First-principles data

[transition-state theory on optB88-vdW//r2SCAN+rVV10] amorphous TiO2 surface bearing 4.1 OH groups per nm², reaction MoCl5 → MoCl4* + Cl* at a full inhibitor layer of butanethiol (bound by BuSH + OH* → C4H9S* + H2O; 2.7 per nm²), 1.46 nm² cell, gas at 10 Pa (remark: not checked against measurements; from a constrained structure, not a true saddle; one patch of a glass that a learned potential made; with estimated vibrations): log10 of the surface reaction rate constant relative to the adsorbed state, k in s⁻¹, T = 400 °C = 4.7
[r2SCAN+rVV10] Ce-doped polar orthorhombic HfO2 (Pca2₁) with Ce on 6.25% of cation sites, (111) film at +1% biaxial strain, one quasi-random Hf30Ce2O64 cell, uniform polarization reversal through the tetragonal structure (remark: this method missed its lab check; real films switch at far lower fields): intrinsic Ec from the steepest slope of the path (forward) = 15.9 MV/cm, intrinsic coercive field from max. dE/dP along the path, backward switching = 16.0 MV/cm
[r2SCAN+rVV10] otherwise H-passivated Si(001)-2×1 surface, reaction NH3(g) → NH2* + H* (dissociative adsorption) at neighbouring atoms of two dimers in one row (bare Si and bare Si), 2.36 nm² cell: formed N-Si bond length in the final state (FS) = 1.73 Å, formed H-Si bond length in the final state (FS) = 1.49 Å
[rev-vdW-DF2//r2SCAN+rVV10] bare TiN(100), reaction [C5H7O2]* + Ru(tmm)(CO)3 → [C5H7O2]Ru(tmm)(CO)2* + CO (Ru(tmm)(CO)3 = tricarbonyl(trimethylenemethane)ruthenium) at a full inhibitor layer of acetylacetone (enol) (bound by Hacac → C5H7O2* + ½ H2; 3.4 per nm²), less one molecule per cell,, 1.78 nm² cell (remark: not checked against measurements; a structure isn't fully relaxed; from a constrained structure, not a true saddle): ETS relative to the separated reactants = 2.34 eV
[optB88-vdW//r2SCAN+rVV10] amorphous Al2O3 surface bearing 7.2 OH groups per nm², chlorotrimethylsilane adsorbed, 1.11 nm² cell (remark: not checked against measurements; one patch of a glass that a learned potential made; the slab has a lower form): ΔE_ads for the molecularly adsorbed state (negative = stable) = -0.85 eV
[optB88-vdW//rev-vdW-DF2] Ir(CH3C(O)CHC(CH2)O)(acac) adsorbed on Al/Ir-terminated IrAl(110), acac: acetylacetonate (remark: the same calculation in rev-vdW-DF2 missed its lab check): formation energy referenced to solid Ir and gas-phase CH4, H2O and H2 = 9.33 eV
[ωB97M-V//ωB97X-D3(BJ)] gaseous HfMeCl, name: chloro(methyl)hafnium (remark: not checked against measurements): vertical IE = 7.33 eV, adiabatic ionisation energy = 6.99 eV, vertical electron affinity = 0.65 eV, EA (adiabatic) = 0.80 eV
[scalar-relativistic Hartree-Fock] pair of neutral Tc and Hg atoms in vacuum, lowest electronic state found, head-on collision, by centre-of-mass energy (remark: not checked against measurements): distance of closest approach r0 at E = 3000 eV = 0.542 Å
[RPBE//r2SCAN+rVV10] SiO2(101) surface (α-cristobalite) bearing 4.9 OH/nm² as single silanols, reaction Mg-O-H* + HfCl4 → Mg-O-HfCl3* + HCl (next cycle's ligand exchange; following O-H* + MgCp2 → O-Mg(C5H5)* + CpH and then O-Mg(C5H5)* + H2O → O-Mg(OH)* + CpH; the grafted Mg is bonded to two O and one OH of the surface), 1.63 nm² cell (remark: not checked against measurements; the reference surface relaxed to a lower form): best-site reaction energy including product desorption, from separated reactants to separated products (best of the sites found) = 0.11 eV
[rev-vdW-DF2] the transition state for diffusion of H into the Al/Sc-terminated Al3Sc(111) surface, the most weakly bound atom of an adsorbed layer of 10.3 H atoms/nm² (9 per cell), with the others left on the surface, between its most stable site up to 2.15 Å deep and that 2.15 to 4.3 Å deep: ν⊥(H) (lower of two modes perpendicular to the path, fixed host) = 1096 cm-1, H local vibrational mode (LVM) frequency, higher of two normal to the migration path, host frozen = 1284 cm-1
[PBE0-D3(BJ)//ωB97X-D3(BJ)] gas-phase DEA channel Ge(NCO)4 + e⁻ → Ge(NCO)3⁻ + NCO (remark: not checked against measurements): thermochemical reaction threshold ΔE(0 K) = 0.17 eV
[ωB97X-D3(BJ)] gaseous AlBr3(PMe3), name: tribromo(trimethylphosphine)aluminium: centre-to-ligand Al–Br distance = 2.274 Å, distance between the aluminum and phosphorus atoms = 2.371 Å, θ(Br–Al–Br) = 116 deg, angle between the Al–Br and Al–P bonds = 102 deg
[B2GP-PLYP-D3(BJ)//ωB97X-D3(BJ)] gas-phase dissociative ionization e⁻ + ZrCp(NH2) → ZrCp⁺ + NH2 + 2 e⁻ (remark: not checked against measurements): thermochemical reaction threshold ΔE(0 K) = 9.85 eV
[ωB97X-D3(BJ)] gas-phase conversion of SiH3I to Si2H6 via silylation by SiH4 with release of HI: ΔS‡ (298 K, 1 bar, singlet path, vs. separated reactants) = -122.1 J/(mol K), ΔZPVE from the separated reactants to the singlet TS = 0.2 kJ/mol
[HSE06] tetragonal rutile SnO2, substitutional scandium impurity at the tin site (ScSn) (remark: a lower state may be missing; a further charge may be stable; not checked against measurements): lowest thermodynamically stable charge state = -1 e
[harmonic transition-state theory on r2SCAN+rVV10//rev-vdW-DF2] CNH2(a) → NH2(a) + C(a) on a tetragonal MoSi2(112) slab terminated by Si (remark: the same calculation in rev-vdW-DF2 missed its lab check on barriers): log₁₀ of the forward rate constant kf (s⁻¹) at 200 °C = 0.4, log₁₀ of the forward rate constant kf (s⁻¹) at 300 °C = 2.5, log₁₀ of the forward rate constant kf (s⁻¹) at 400 °C = 4.0
[optB88-vdW//rev-vdW-DF2] orthorhombic WCl2 (#64) (remark: not checked against measurements): formation energy = -0.92 eV per atom [measured: formation enthalpy -257.3 kJ/mol, or -0.8889 eV/atom (298 K)]
[r2SCAN ΔSCF] monoclinic InGaZnO4 (#10), substitutional aluminum impurity at the zinc site (AlZn), Ga and Zn ordered in rows, charge +1, atom: O with 2 Ga at 1.91 Å, 1 Zn at 2.02 Å and 1 Al at 2.24 Å, 2.2 Å from the defect (remark: such values missed their lab check): O 1s core-level shift relative to the same site in the perfect crystal = 0.80 eV, O 1s binding energy minus its site-averaged value in the defect-free lattice = 1.06 eV, initial-state O 1s binding-energy shift with respect to the corresponding site in the pristine crystal = 0.77 eV, ΔEB(O 1s) due to final-state effects (vs. the same site in the pristine host) = 0.03 eV
[optB88-vdW//r2SCAN+rVV10] bare Mo(110), tetrakis(dimethylamido)molybdenum adsorbed on a full inhibitor layer of (dimethylamino)trimethylsilane (bound by SiMe3(NMe2) → SiC5H14N* + ½ H2; 2.0 per nm²), 1.54 nm² cell (remark: not checked against measurements): ΔE_ads for the molecularly adsorbed state (negative = stable) = -0.81 eV
[rev-vdW-DF2] IrCp adsorbed on Ir(211): shortest bond from adsorbate Ir to surface Ir = 2.58 Å, smallest bond length between C of the adsorbate and Ir of the surface = 2.15 Å, longest Ir-C bond length in the adsorbate = 2.22 Å, maximum C-C bond length within the adsorbate = 1.49 Å
[LAK] orthorhombic Nb3B4 (#71), r2SCAN structure, axes a < b < c: areal ballistic conductance for transport normal to the (001) plane = 0.613 ×10¹⁵ S/m², areal ballistic conductance for transport normal to the (100) plane = 0.806 ×10¹⁵ S/m², areal ballistic conductance for transport normal to the (010) plane = 0.712 ×10¹⁵ S/m², areal ballistic conductance for transport normal to the (110) plane = 0.723 ×10¹⁵ S/m², areal ballistic conductance for transport normal to the (101) plane = 0.799 ×10¹⁵ S/m², areal ballistic conductance for transport normal to the (011) plane = 0.707 ×10¹⁵ S/m²
[r2SCAN on r2SCAN+rVV10 geometries] (NH2 + H)/AlN(10-10) (one Al-NH2 bond per top Al, one N-H bond per top N), adsorbed product of the step N-AlMe2* + NH3 → N-AlMe(NH2)* + CH4 (earlier: AlMe3 monomer binds at N-H and loses Me as CH4), coverage 1.08 per nm² (remark: the product may have lower forms): E_vac(with adsorbate) − E_vac(without adsorbate) = 0.06 eV
[r2SCAN+rVV10] wurtzite AlN doped with 4.17% B on the cation sites, stress-free, one quasi-random Al46B2N48 cell: c-axis longitudinal acoustic velocity with piezoelectric stiffening = 11.27 km/s
[r2SCAN+rVV10] single Rh adatom on free-standing pristine monolayer 1H-MoS2 under 4% biaxial tensile strain, at the transition state for passing through: absolute out-of-plane displacement from the sheet mid-plane = 0.94 Å, net Bader charge of Rh = 0.16 e, site-projected moment of Rh (Hirshfeld scheme) = 0.06 Bohr magnetons, total magnetisation = 1 Bohr magnetons, minimum Rh–S distance = 2.27 Å, minimum Rh–Mo distance = 2.52 Å
[harmonic transition-state theory on rev-vdW-DF2] CCHCHCCHC* → CHCCHCHC* + C* on Ru(10-11) (remark: this method missed its lab check on barriers; the barrier may be too low, as DFT didn't follow the whole path): log₁₀ of the forward rate constant kf (s⁻¹) at 200 °C = -0.1, log₁₀ of the forward rate constant kf (s⁻¹) at 300 °C = 2.3, log₁₀ of the forward rate constant kf (s⁻¹) at 400 °C = 4.0, 300 °C reverse rate constant per site at unit coverages, log10(k/s⁻¹) = 0.9
[LAK on r2SCAN geometries] amorphous In-Ga-Zn oxide (In:Ga:Zn = 3:1:2), In atom (bonded to 4 O; to 5 O without the defect; 3.61 Å from the defect) at interstitial H (charge -1; as a hydroxyl; nearest metals Zn at 2.5 Å, Ga at 2.9 Å, In at 2.9 Å, Ga at 2.9 Å and In at 3.0 Å) (remark: such values missed their lab check, which had only other elements; a learned potential made the glass; it may ionize in a larger cell; metals trap two of the electrons, and in HSE06 such forms are almost never as stable as charge +1; the sign means little, as η is near 1): ¹¹⁵In quadrupolar coupling constant C_Q = -299 MHz
[rev-vdW-DF2//r2SCAN+rVV10] amorphous Si2N2O with 1.7 NH2, 3.4 OH and 3.4 NH per nm², reaction O-H* + Ge2H6 → O-GeH2(GeH3)* + H2, 1.18 nm² cell (remark: not checked against measurements; its edge-sharing tetrahedra may be unusually reactive; one patch of a glass that a learned potential made; the slab has a lower form): ΔE_rxn (separated reactants → adsorbed products) = -0.23 eV, ΔE_rxn (separated reactants → separated products) = -0.18 eV, reaction energy from the separated reactants to the separated products, with the surface annealed = -0.28 eV, energy required to desorb the gaseous product = 0.06 eV
[transition-state theory on r2SCAN+rVV10] W (110), bare, reaction HfI4 → HfI3* + I* at a full inhibitor layer of trimethoxy(propyl)silane (bound by Si(nPr)(OMe)3 → SiC5H13O2* + CH2O* + ½ H2; 2.0 per nm²), 1.48 nm² cell, gas at 10 Pa (remark: not checked against measurements; from a constrained structure, not a true saddle; the inhibitors move aside, over an unknown barrier; with estimated vibrations): activation energy for reaction out of the adsorbed state from the Arrhenius equation at 250 °C = 0.13 eV, log10 of the prefactor of the reaction from the adsorbed state in s⁻¹ at 250 °C = 12.1, log10 of the surface reaction rate constant relative to the adsorbed state, k in s⁻¹, T = 250 °C = 10.9, log10(k_−1/s⁻¹) for the reverse step at 250 °C = 5.8, log10(forward TOF / s⁻¹) at 250 °C, without the back reaction = 2.9
[r2SCAN+rVV10//rev-vdW-DF2] SiI2CH2CHCH2/CoSi(100) with mixed Co/Si termination (remark: the same calculation in rev-vdW-DF2 missed its lab check; a pose with a barely broken bond is lower; some starts fell apart, so it may be short-lived; the slab's lower magnetic state isn't used): formation energy relative to CH4(g), SiH4(g), HI(g) and H2(g) = -1.41 eV
[r2SCAN] amorphous InGaO_x (In/Ga = 1/5), Ga atom (with a share of the trapped electrons; neighbours O at 1.84, 1.89 and 2.03 Å; nearest metal Ga at 2.57 Å; 1.54 Å from the defect) at an O vacancy (charge 0; the missing O was bonded to 3 Ga; nearest metals Ga at 1.4 Å, Ga at 1.5 Å, Ga at 2.3 Å, Ga at 2.7 Å and Ga at 3.4 Å) (remark: not checked against measurements; a learned potential made the glass; includes a lasting rearrangement of the glass; with the core hole its sign may differ): Ga 1s XPS binding energy shift (initial-state approximation) referenced to the mean of all Ga sites in the defect-free film = 0.33 eV, Ga 1s BE shift (initial state only, same atom, defective minus pristine) = 0.23 eV
[B3LYP-D4/C-PCM] fourth intermediate in the aqueous cleavage of the Si-N bond of Si(NH2)3-NH2 (a cluster model of silicon nitride) by HF with H3O⁺, 3 further explicit waters, etchant at 1 mol/L, its parts already together, associative path; at this point: adduct: distance between the central Si and the leaving N = 1.690 Å, new Si–O bond length = 1.639 Å, angle between the newly formed bond and the leaving-group bond = 125 deg
[LC-ωPBE-D3(BJ)/SMD//B3LYP-D4] the aqueous reaction NH2OH + Ge(OH)3(OSiH3) → Ge(OH)3(ONH2) + SiH3(OH), undissociated molecules at 1 mol/L in pure water, no explicit solvent (remark: checked against only a few measurements): change in Gibbs energy on reaction at 25 °C = 17.5 kJ/mol